{"formula": "cubic Sc2O3", "xc": "vdW-DF2", "C33 [GPa]": 256, "C44 [GPa]": 82.8, "C66 [GPa]": 82.8}
{"formula": "cubic K2Zn(CN)4", "sg": "Fd-3m", "xc": "SCAN", "C33 [GPa]": 27.7, "C44 [GPa]": 3.5, "C66 [GPa]": 3.5}
{"formula": "tetragonal zircon BiVO4", "sg": "I41/amd", "xc": "vdW-DF3-opt2", "C33 [GPa]": 270, "C44 [GPa]": 35.1, "C66 [GPa]": 8.7}
{"formula": "Ta4AlC3 MAX phase", "xc": "OFR2", "C33 [GPa]": 429, "C44 [GPa]": 142, "C66 [GPa]": 165}
{"formula": "hexagonal HfB2", "xc": "revPBE+D3", "C33 [GPa]": 469, "C44 [GPa]": 287, "C66 [GPa]": 288}
{"formula": "goslarite (ZnSO4·7H2O)", "xc": "revPBE+D3", "C33 [GPa]": 34.9, "C44 [GPa]": 12.0, "C66 [GPa]": 18.6}
{"formula": "GaSb", "xc": "vdW-DF2", "C33 [GPa]": 54.1, "C44 [GPa]": 28.6, "C66 [GPa]": 28.6, "lab value": "C44 43.24 GPa (single crystal, 293 K, ultrasonic)"}
{"formula": "alpha-Al2O3", "sg": "R-3c", "xc": "rev-vdW-DF2", "C33 [GPa]": 464, "C44 [GPa]": 140, "C66 [GPa]": 156, "lab value": "C33 499 GPa (α (sapphire), single crystal), C44 147 GPa (corundum, single crystal, adiabatic), C66 168 GPa (sapphire, single crystal)"}